{"compound": "ScCrB4", "space_group": "Pmmm", "method": "DFT (PBE)", "net magnetic moment μ [Bohr magnetons per atom]": 0.19}
{"compound": "W2Mo2Te5SSe2", "space_group": "Cm", "method": "r²SCAN+rVV10", "calculated minimum direct band gap [eV]": 1.034}